At the level of a mean-field microkinetic model on RPBE//rev-vdW-DF2 (worse than guessing on published processes), Co(CH₂CHCH₂)(CO)₃/SiHCl₃/H₂ thermal ALD of CoSi₂ (dosed in that order) on Co/Si-terminated CoSi₂(110) (doses: 10 Pa for 2 s then 100 Pa for 10 s then 100 Pa for 10 s, with 5 s purges) (remark: this model missed its lab check; the model has no sink for the precursor's carbon, so any that stays limits growth; some by-products' volatility is assumed; no growth of CoSi2; that may be false, as this functional puts deposition too far uphill; not yet steady) shows a net areal density of Co atoms added per cycle at 200 °C of -0.0068 atoms/nm² and a net areal density of Si atoms added per cycle at 200 °C of -0.014 atoms/nm².

At the level of a mean-field microkinetic model on RPBE//rev-vdW-DF2 (worse than guessing on published processes), thermal atomic layer deposition of Co on Co(0001) using bis(ethylcyclopentadienyl)cobalt followed by (CH₃)₃CNH₂ (doses: 10 Pa for 2 s then 100 Pa for 10 s, with 5 s purges) (remark: this model missed its lab check; the model has no sink for the precursor's carbon, so any that stays limits growth; saturation is unsure, as dense layers rebuild the surface; no growth of Co; that may be false, as this functional puts deposition too far uphill) shows a net areal density of Co atoms added per cycle at 100 °C of 0.00 atoms/nm², a net areal density of Co atoms added per cycle at 200 °C of 0.00 atoms/nm², a net areal density of Co atoms added per cycle at 300 °C of 0.00 atoms/nm² and a net areal density of Co atoms added per cycle at 400 °C of 0.00 atoms/nm².